[r²SCAN+rVV10 with HSE06 band edges] MgPSeS₂ [C2/m], sulfur vacancy defect (Vac_{S}), in the growth limit that most favours this defect: E_form (EF at midgap) = 0.98 eV